First-principles data

crystal  system  theory  remark  binding energy Eb of the zinc 2p3/2 level with respect to the vacuum level of the surface without adsorbates (calibrated to one measured line) [eV]
hydroxylated (0001) slab of wurtzite ZnO (bridging OH: 5.6 nm⁻²)  surface Zn atom (bonded to 4 O; 1.2 Å below the adsorbate-free surface's top heavy atom) beside intact adsorbed iPrOH, areal coverage of 0.92 per square nanometer  HSE06 ΔSCF on r²SCAN+rVV10 geometries  the slab has an unscreened polarization field; the slab's own field lowers the top's lines by roughly 0.2 eV against the substrate's; its calibration, in a metal, may not carry over; at best metastable, as a reacted form is lower; a bond of the surface opens  1024.27